When the gas-phase silylation ScCp3 + SiH4 → Sc(SiH3)Cp2 + CpH is calculated with ωB97X-D3(BJ), the length of the newly formed Sc–Si bond in the first product is 2.69 angstrom, the MBO of the newly formed Sc–Si bond in product 1 is 0.87, the Sc Hirshfeld charge (first product) is 0.39 e, the length of the newly formed H–C bond in the second product is 1.11 angstrom and the Mayer bond order (MBO) of the newly formed H–C bond in the second product is 0.92.